First-principles data

Compound & Symmetry & Case & Functional & Remark & Result \\
\hline
Li$_2$PdO$_2$ & Immm & - & DFT (r2SCAN) & - & net moment 0.00 μB per atom \\
TaNiAs & Pnma & (210) surface & PET-MAD, on a structure that it relaxed and DFT didn't & - & adsorption energy of C by a learned potential, which relaxed the structure 1.96 eV; adsorption energy of O by a learned potential, which relaxed the structure -1.16 eV; adsorption energy of C less that of O by a learned potential, which relaxed the structure 3.12 eV \\
YSnSbO$_6$ & Pna2$_1$ & - & DFT (r2SCAN) & - & energy of formation -2.37 eV per atom \\
BaAgP & P4/nmm & - & r2SCAN+rVV10 & - & net moment 0.00 μB per atom \\
SnO:Na,Pb ([Na] = 10^19.56 cm⁻³, [Pb] = 10^19.4 cm⁻³) grown at 300 °C with anion share 1 & - & - & VASP (PBEsol with hybrid band edges) & in holes, at the solubility limit & log10 of the doping limit per cm³ 17.48 \\
SrNbF7 & P312 & - & DFT (r2SCAN) & - & net moment 0.00 μB per atom \\
CaTc$_3$Rh$_3$P$_4$ & P$\bar{6}$m2 & - & DFT (PBEsol) & - & energy of formation -0.86 eV per atom \\
CaTaB$_4$ & P6/mmm & - & DFT (PBE) & - & net moment 0.00 μB per atom \\
BaOs$_2$Si$_2$ & I4/mmm & - & DFT (PBE) & - & energy of formation -0.39 eV per atom \\
BaIr$_2$B$_2$H (001) & P4/mmm & - & DFT (r2SCAN) & - & surface energy 0.42 J/m² \\
HfNF & Fdd2 & - & DFT (r2SCAN) & - & bulk modulus 172 GPa \\
Cs3Pb2F11 & I4/mmm & - & DFT (r2SCAN) & - & volume 22.5 Å³ per atom \\
Sn knocked out of InSb at +1.5% strain & - & - & VASP (LDA) & - & displacement threshold 6.52 eV; least electron energy that displaces 278 keV; barrier against return 0.617 eV; pair's relaxation volume -15.7 Å³ \\
PbInCl$_7$ (021) & C2/m & - & r2SCAN+rVV10 & - & surface energy 0.15 J/m² \\
LiHf$_2$Os$_3$Si$_3$ & Amm2 & - & DFT (PBEsol) & - & density 12.82 g/cm³; states at Fermi level 0.21 per eV per atom \\
boron-doped silicon grown at 1200 °C with a dopant concentration of 10^18.5 cm⁻³ & - & - & VASP (PBEsol with hybrid band edges) & in holes, at the solubility limit & log10 of the doping limit per cm³ 19.95 \\
LiSrPt & P6$_3$/mmc & - & DFT (PBE) & - & density 6.89 g/cm³; cohesive energy 3.51 eV/atom; states at Fermi level 0.53 per eV per atom \\
Hf$_2$CO$_2$ & P$\bar{3}$m1 & - & DFT (r2SCAN) & - & energy of formation -2.55 eV per atom \\
potassium metaantimonate (KSbO$_3$) & R$\bar{3}$ & (0001) surface plane & r2SCAN+rVV10 & - & semilocal ionisation energy 4.25 eV; semilocal electron affinity 0.90 eV \\
gallium-doped germanium grown at 900 °C with a dopant concentration of 10^20 cm⁻³ & - & - & HSE (25% exact exchange in Si, 33% in Ge) defect energies with mass action & - & log10 of the holes per cm³ 20.00; supersaturation -0.511 eV \\
Cu/Co$_1$/Ni$_3$/Co$_1$/Rh$_1$/Pd$_1$/Zn$_1$ (ε = +2%) & - & - & Quantum ESPRESSO (ultrasoft) & - & work function 4.49 eV \\
Ti$_2$Mo$_5$S$_{13}$ (0001) & R3 & - & RPBE & relaxed again to a c axis 12% longer than its try's & adsorption energy of H by RPBE -0.21 eV; adsorption energy of S by RPBE -1.24 eV; adsorption energy of H less that of S by RPBE 1.04 eV \\
YAuBi & F$\bar{4}$3m & - & r2SCAN+rVV10 & - & energy of formation -0.69 eV per atom \\
Hg$_4$SF$_6$ & P4$_2$/nmc & - & DFT (r2SCAN) & - & calculated least direct gap 1.13 eV \\